DFT results

Q: What does rev-vdW-DF2 give for a single manganese atom substituted into the copper lattice 2.1 Å beneath the (111) face (remark: this method missed its lab check on pure metals)?
A: The substitution energy (Mn taken from a free Mn atom, Cu returned to solid Cu) is -3.40 eV and the segregation energy (from the like site 4.1 Å deep, negative if this site is favored) is 0.03 eV.

Q: What does r2SCAN+rVV10 give for hydroxylated rutile SnO2(110), with 4.7 terminal OH and 4.7 bridging OH per nm², after adsorbing 3.1 HF per nm² (surface area of 1.29 nm² per cell) (remark: sensitive to the slab's thickness)?
A: The number of broken back bonds in the cell is 0.0.

Task: estimate the r2SCAN+rVV10 result for In3 cluster on freestanding monolayer MoS₂ with one in 16 top S atoms missing (energetically best mounded or standing shape) (remark: the heaped form may be barely stable, or a saddle).
Answer: shortest In-In distance within the cluster 3.08 Å, shortest distance to a surface S atom 2.74 Å, net Bader charge on the cluster 1.29 e, net Hirshfeld spin moment on the cluster 1.0 μB and adhesion energy against the free cluster frozen in this shape (positive if bound) 1.77 eV

Q: What does transition-state theory on rev-vdW-DF2//r2SCAN+rVV10 (no better than guessing on published processes) give for the initial uptake of MoO2Cl2 after the inhibitor butanethiol (100 Pa; a layer with a one-molecule gap in each cell wherever it stays) on TiN(111) bearing a full monolayer of O on the next N sites, one third of them capped with H, vs. amorphous HfO₂ at 6.7 OH/nm² (p_precursor = 10 Pa) (remark: this method missed its lab check on sticking probabilities; first steps on ideal surfaces, not a film's selectivity; one patch of a glass that a learned potential made; the limits are for a further step that takes 1 s or no time; this approach missed its lab check on selectivity; uptake on oxidised TiN is rough)?
A: The lower limit of log10 of the uptake rate on oxidised TiN over that on HfO2 (250 °C) is -2.8 and the upper limit of log10 of the uptake rate on oxidised TiN over that on HfO2 (250 °C) is 1.2.

Task: estimate the HSE06 hybrid DFT result for a Si atom (bonded to 2 N at 1.75 to 1.82 Å and 2 Si at 2.30 to 2.47 Å; 0.8 Å from the defect's centre; 3.9 Å into the amorphous Si3N4 from the interface at the Ga face (0001) of GaN) at an N vacancy (charge -1; 3.7 Å into the amorphous Si3N4 from the interface at the Ga face (0001) of GaN) in a stack of Si3N4 on the polar faces of GaN (remark: one small model of the interface; includes a wider rearrangement of the stack; atoms move off their sites).
Answer: intrinsic-atomic-orbital (IAO) charge of Si (ground state) 0.58 e

Q: What does RPBE give for RuAl (CsCl prototype), Σ5 (310)[001] symmetric tilt GB, Al on Ru site (interface area per antisite atom A = 0.84 nm²) (remark: not checked against measurements)?
A: The Rice-Wang change in the work of separation per antisite atom (negative if embrittling) (antisite atom at its most stable site on either fracture surface) is -0.97 eV.

Task: estimate the CCSD(T)//PBE0-D3(BJ) result for the gas-phase reaction Al(N(CH3)2)2F → Al(N(CH3)2)2 + F (remark: not checked against measurements).
Answer: reaction enthalpy at 298 K 665.6 kJ/mol

Task: estimate the LAK on r2SCAN geometries result for an O atom (bonded to 4 In; 2.70 Å from the defect) at interstitial H (charge -1; as H on metal; nearest metals In at 1.9 Å, In at 1.9 Å, In at 2.8 Å, In at 3.0 Å and In at 3.3 Å) in amorphous In-Ga oxide (In:Ga = 2:1) (remark: such values missed their lab check; a learned potential made the glass; usually not the lowest form at this charge; includes a lasting rearrangement of the glass).
Answer: quadrupole coupling C_Q of ¹⁷O 2.41 MHz

Task: estimate the rev-vdW-DF2 result for Sn-doped stepped Rh(211) (one dopant atom on the Rh site 0.7 Å below the surface).
Answer: height of Sn above the clean surface's top atoms -0.32 Å, displacement of Sn from the lattice site 0.42 Å, distance from Sn to the nearest Rh 2.71 Å, Bader charge of Sn 0.66 e and largest displacement of a host atom 0.05 Å

Task: estimate the ωB97X-D3(BJ) result for gaseous Ir(C4H6)⁻ (singlet, anion of: (butadiene)iridium).
Answer: zero-point energy 2.308 eV

Q: What does HSE06 on r2SCAN geometries give for an O atom (bonded to 2 In and 2 Ga; 3.92 Å from the defect) at an O vacancy (charge 0; the missing O was bonded to 1 In, 2 Ga and 1 Zn; nearest metals In at 1.2 Å, Ga at 1.7 Å, Ga at 2.3 Å, Zn at 2.6 Å and In at 3.6 Å) in amorphous InGaZnO4 (cooled at 270 K/ps) (remark: such values missed their lab check; a learned potential made the glass)?
A: The quadrupole coupling C_Q of ¹⁷O is -1.81 MHz.

Q: What does HSE06 ΔSCF on r2SCAN+rVV10 geometries give for a C atom (in C13H17HfO; bonded to 3 H and O) of the adsorbed product of the step Si-H* + Hf(MeCp)2Me(OMe) → Si-Hf(MeCp)2(OMe)* + CH4 on Si(100)-(2×1):H with H–Si–Si–H dimers (0.85 nm⁻² coverage) (remark: not checked against measurements; the product may have lower forms)?
A: The core-level C 1s binding-energy shift (relative to C bonded to 3 H and O in gaseous Hf(MeCp)2Me(OMe)) is -0.35 eV.

Q: What does r2SCAN-D4//ωB97X-D3(BJ) give for Cl⁺ fragment ion production via e⁻ + SF₄Cl → SF₄ + Cl⁺ + 2e⁻ in the gas phase (remark: not checked against measurements)?
A: The thermochemical threshold energy at 0 K is 13.62 eV.

Q: What does harmonic transition-state theory on r2SCAN+rVV10//rev-vdW-DF2 give for the surface reaction cyclo[C(CH₃)(SiCl₃)CHCHCHCH](ads) → cyclo[C(CH₃)(SiCl₂)CHCHCHCH](ads) + Cl(ads) on PtSi(011) (Si termination, b < a < c setting) (remark: the same calculation in rev-vdW-DF2 missed its lab check on barriers)?
A: The log10 of the forward rate constant in s⁻¹ (200 °C) is -1.0, the log10 of the forward rate constant in s⁻¹ (300 °C) is 1.6, the log10 of the forward rate constant in s⁻¹ (400 °C) is 3.4, the log10 of the backward rate constant in s⁻¹ (300 °C, per site at unit coverages) is -11.4 and the log10 of the reaction probability per collision from the gas (300 °C) is 0.0.

Task: estimate the r2SCAN-D4//ωB97X-D3(BJ) result for the gas-phase dissociative ionization e⁻ + YCl2(NHMe) → YCl(NHMe)⁺ + Cl + 2 e⁻ (remark: not checked against measurements).
Answer: thermochemical threshold energy at 0 K 11.22 eV

Task: estimate the r2SCAN meta-GGA result for a self-supporting film (orientation (001), thickness 1.95 nm) of tetragonal WSi₂ (tungsten disilicide) (No. 139) (15 atomic planes, Si termination top and bottom, bulk-truncated d12(Si–W) = 1.29 Å, 300 K, I ∥ [110]) (remark: not checked against measurements).
Answer: ballistic conductance per width 5.56 G₀/nm, ballistic conductance per cross-sectional area 0.221 ×10¹⁵ S/m², ratio to the bulk's ballistic conductance per area 1.68 and ratio to the bulk's conductivity (at the same constant relaxation time) 1.37

Q: What does r2SCAN meta-GGA give for a F_{O} center in cubic scandium oxide (energetically preferred configuration in each charge state) (remark: not checked against measurements)?
A: The relaxation volume (charge +1, Fermi level at the valence band top) is 1.2 Å³, the relaxation volume (charge +1, Fermi level at the conduction band bottom) is 2.5 Å³, the slope of the formation energy with tensile biaxial strain in the (001) plane (charge +1, Fermi level at the valence band top, minimum over orientations) is -19 meV/%, the slope of the formation energy with tensile biaxial strain in the (001) plane (charge +1, Fermi level at the valence band top, maximum over orientations) is -8 meV/%, the slope of the formation energy with tensile strain under uniaxial stress along [110] (charge +1, Fermi level at the valence band top, minimum over orientations) is -11 meV/% and the slope of the formation energy with tensile strain under uniaxial stress along [110] (charge +1, Fermi level at the valence band top, maximum over orientations) is 5 meV/%.

Q: What does harmonic transition-state theory on r2SCAN+rVV10//rev-vdW-DF2 give for the step MoO₂Cl₂* + Si* → MoO₂Cl* + SiCl* on Mo(110) with a preadsorbed Si coverage of 16.9 nm⁻² (in-plane cell area 1.12 nm²) (remark: the same calculation in rev-vdW-DF2 missed its lab check on clean surfaces' barriers; the surface itself rearranges)?
A: The log10 of the backward rate constant in s⁻¹ (300 °C, per site at unit coverages) is -0.4.

Task: estimate the GGA-PBEsol result for interstitial Li diffusion in monoclinic zirconia (path: the lowest for long-range travel within one plane, charge +1) (remark: a rival form or path lies close; not checked against measurements).
Answer: lowest principal value of the saddle's elastic dipole less the ground state's orientation average (positive if it expands the crystal) -4.9 eV, middle principal value of the saddle's elastic dipole less the ground state's orientation average (positive if it expands the crystal) 7.7 eV and highest principal value of the saddle's elastic dipole less the ground state's orientation average (positive if it expands the crystal) 9.5 eV

Task: estimate the HSE06-D3(BJ)//r2SCAN+rVV10 result for the reaction NH3(g) → NH2* + H* (dissociative adsorption; NH2 goes to the Ga adatom and H to the N rest atom) at an adatom and the nearest rest atom (bare Ga and bare N) on Ga-adatom-stabilized clean GaN(000-1)-(2×2) surface (A = 1.05 nm² per surface cell) (remark: not checked against measurements).
Answer: adsorption energy before reaction (negative if bound) -1.50 eV and reaction energy (from the separated reactants to the product) -3.01 eV

Task: estimate the r2SCAN ΔSCF on r2SCAN+rVV10 geometries result for a surface Ta atom (bonded to H and 10 Ta, and to O of the adsorbate; level with the adsorbate-free surface's top heavy atom) beside reacted EtOH (split into C2H5O (on Ta) and H (on Ta)) on clean Ta(110) (0.81 nm⁻² coverage) (remark: other products may be lower).
Answer: core-level Ta 4f7/2 binding energy (from the Fermi level, calibrated to one measured line) 22.23 eV, core-level Ta 4f7/2 binding-energy shift (relative to the substrate's own line) 0.66 eV, initial-state part of the Ta 4f7/2 shift (relative to the substrate's own line) 0.73 eV and final-state (screening) part of the Ta 4f7/2 shift (relative to the substrate's own line) -0.07 eV

Q: What does DD-PBE0 on HSE06 geometries give for a Hᵢ center in monoclinic ordered Hf₀.₅Zr₀.₅O₂ (No. 7) (polar orthorhombic phase, Hf and Zr in alternate (001) planes, charge 0, spin 1/2, about C1 symmetry, nucleus: Zr with 7 O at 2.10 to 2.29 Å and 1 H at 2.56 Å, with the most spin) (remark: hardly checked against measurements for such a metal; this charge is never the stable one; much of the isotropic part may be the PAW potential's error; the isotropic part is numerically unsure by about 3 MHz; the orbital term is left out, and may be large; the isotropic part lacks core polarization)?
A: The isotropic ⁹¹Zr hyperfine coupling a is 46.3 MHz.

Task: estimate the HISS result for a Si dangling bond (backed by one Ge, one O and one Si) near the interface of HfO₂/SiO₂ on Si₀.₇₅Ge₀.₂₅(001) strained to Si (0.6 Å below interface 1 on the Si₀.₇₅Ge₀.₂₅ side, top SiO₂/Si₀.₇₅Ge₀.₂₅(001) interface) (remark: one site in one model; one charge is only metastable; the same calculation in HSE06 failed its lab check on Si and SiC).
Answer: transition level above valence band of Si0.75Ge0.25 (0/-1) 1.44 eV

Q: What does harmonic transition-state theory on rev-vdW-DF2 give for the reaction of adsorbed EtCp with adsorbed O to form cyclo[C(CHCH₃)CHCHCHCH]* and OH* on the Ir(111) surface (remark: this method missed its lab check on barriers; the barrier may be too low, as DFT didn't follow the whole path)?
A: The log10 of the forward rate constant in s⁻¹ (200 °C, per site at unit coverages) is 3.0, the log10 of the forward rate constant in s⁻¹ (300 °C, per site at unit coverages) is 4.8, the log10 of the forward rate constant in s⁻¹ (400 °C, per site at unit coverages) is 6.0 and the log10 of the backward rate constant in s⁻¹ (300 °C, per site at unit coverages) is 2.2.

Task: estimate the optB88-vdW//r2SCAN+rVV10 result for the reaction [C5H7O2]* + Mo(C6H6)2 → [C5H7O2]Mo(C6H6)* + C6H6 at a full inhibitor layer of acetylacetone (enol) (bound by Hacac + OH* → C5H7O2* + H2O; 3.6 per nm²), less one molecule per cell, on amorphous Al₂O₃ with 7.2 OH/nm² (A = 1.11 nm² per cell) (remark: not checked against measurements; a structure isn't fully relaxed; one patch of a glass that a learned potential made; the slab has a lower form).
Answer: reaction energy (from the separated reactants to the adsorbed products) 0.22 eV and reaction energy (from the separated reactants to the separated products) 0.65 eV

Task: estimate the harmonic transition-state theory on r2SCAN+rVV10//rev-vdW-DF2 result for the reaction TiCpCl3* + H* → TiCl3* + CpH* on Al-terminated Al3Ti(110) (remark: the same calculation in rev-vdW-DF2 missed its lab check on barriers; may include the slab's own magnetism; the path may rise further; only an estimate, as no saddle converged).
Answer: log10 of the backward rate constant in s⁻¹ (300 °C, per site at unit coverages) 11.8

Q: What does r2SCAN+rVV10 on rescaled r2SCAN geometries give for a Nᵢ center in orthorhombic IrSi (iridium monosilicide) (No. 62) (P_NH₃ = P_H₂ = 1 bar, solid solution only, compounds not considered) (remark: not checked against measurements)?
A: The log10 of the solubility in N atoms per host atom (100 °C) is -31.1, the log10 of the solubility in N atoms per host atom (400 °C) is -16.9 and the log10 of the solubility in N atoms per host atom (800 °C) is -10.1.

Q: What does RPBE//rev-vdW-DF2 give for the reaction SiOCH(CH2N(CH3)2)(CH3)* → dmap* + Si* on Ni/Si-terminated NiSi(010) (axes b < a < c) (dmap: 1-dimethylamino-2-propoxide)?
A: The activation barrier from the adsorbed reactant is 0.89 eV.

Task: estimate the ωB97M-V/SMD//B3LYP-D4 result for the aqueous reaction HF + Si(OH)2(GeH3)2 → SiF(OH)2(GeH3) + GeH4 (undissociated molecules at 1 mol/L in pure water, no explicit solvent) (remark: checked against only a few measurements; the continuum hydrates HF too weakly).
Answer: Gibbs energy of reaction at 25 °C -146.1 kJ/mol and electronic energy of reaction -138.9 kJ/mol

Task: estimate the GGA-PBEsol result for interstitial C diffusion in alpha-quartz germanium dioxide (No. 152) (path: the lowest for long-range travel along one line, charge 0) (remark: not checked against measurements).
Answer: migration barrier 2.31 eV

Task: estimate the HSE06 ΔSCF on r2SCAN+rVV10 geometries result for a Cl atom (in Cl3Hf; bonded to Hf, and to Ti of the surface; one of 2 alike) of the adsorbed product of the step HfCl4 → HfCl3* + Cl* on clean rutile TiO₂(110) surface (0.87 nm⁻² coverage) (remark: not checked against measurements; the product may have lower forms).
Answer: core-level Cl 2p3/2 binding-energy shift (relative to Cl bonded to Hf in gaseous HfCl4) -1.71 eV

Q: What does scalar-relativistic ωB97M-V give for the Cu–La pair (neutral atoms, isolated) (lowest-energy state found, classical scattering from the repulsive branch, as a function of c.m. collision energy) (remark: not checked against measurements)?
A: The momentum-transfer cross section (at 100 eV) is 4.28 Å², the momentum-transfer cross section (at 300 eV) is 2.76 Å², the momentum-transfer cross section (at 1000 eV) is 1.59 Å² and the momentum-transfer cross section (at 3000 eV) is 0.845 Å².